the reaction Ru(tmm)(CO)* → Ru(tmm)* + CO* on Ru(10-11), tmm: trimethylenemethane by RPBE//rev-vdW-DF2 -> barrier height from the adsorbed reactant to the transition state 0.09 eV